DFT results

In4N3As(11-20) slab (P3m1, No. 156), d_slab = 3.7 Å / HISS / theoretical band gap 2.64 eV
K2AlF6 (P-3m1, No. 164) / PET-MAD-S 1.6 (machine-learned potential) / volume 13.7 Å³/atom
CsRbAg6S4 (C2/m, No. 12) / mBEEF / hole mass (harmonic mean over directions) 0.711 m_e
La14InSn (P4/mmm, No. 123), neutral vacancy on the lanthanum sublattice (V_{La}) (site 1 of 5), 32-atom cell, μ_i = μ_i(pure element) / r²SCAN / defect formation energy 1.40 eV
B2 TiCo, substitutional lithium on the titanium site (Li_{Ti}), sublattice concentration 1/16 / r²SCAN / density of states within about 0.4 eV of the Fermi level 0.533 states/eV per atom / spin polarisation near the Fermi level 64.41 % / net spin moment of the cell 12.23 μB / largest spin moment on one atom 1.377 μB
Nb2W2S3Se5 (Pm, No. 6), substitutional phosphorus on the selenium site (P_{Se}) (site 1 of 5), sublattice concentration 1/10 / r2SCAN+D3(BJ) / density of states within about 0.4 eV of the Fermi level 0.419 states/eV per atom
Y2S3 (Pnma), (010) surface, 7.7 Å film / PBEsol / electron affinity 3.88 eV
Fe2Co7Al3 (Immm) / EAM (force field) / volume 12.1 Å³/atom
Ti3GaC (Cmmm, No. 65), neutral vacancy on the carbon sublattice (V_{C}), 30-atom cell, μ_i = μ_i(pure element) / SevenNet-0 (machine-learned potential) / defect formation energy 2.03 eV
Pd2Sb (Cc, No. 9), substitutional arsenic on the antimony site (As_{Sb}) (9-fold site), sublattice concentration 1/12 / r²SCAN / substitution energy 0.25 eV
Zr3Co2Ga4 (C2/m, No. 12) / LDA / theoretical band gap 0.00 eV
Co2Ni2GeSi3 (Fmm2), (110) surface, 8.8 Å film / r²SCAN (remark: doubtful: it includes the strain energy of another functional's geometry) / surface energy 1.24 J/m2
Nb2S5 (C2/c, No. 15) / LC-ωPBE / theoretical band gap 5.10 eV
Ag2ZnIn (I4/mmm, No. 139) / PET-OMat-S (machine-learned potential) / energy of formation 0.00 eV/atom
LiSr2SiO4F (P21/m, No. 11), substitutional gallium on the silicon site (Ga_{Si}), sublattice concentration 1/4 / PBEsol / lattice constant a 6.593 Å / lattice constant b 5.328 Å / lattice constant c 6.971 Å / mean distance from the doped site to its 4 nearest neighbours 1.829 Å / change in volume per atom 1.556 %
MgHf2Ni2, (100) slab, film thickness ~7 Å, plane indexed on the ordered lattice, Sc replacing the outermost Hf atoms / OFR2 / density of states within about 0.2 eV of the Fermi level 0.772 states/eV per atom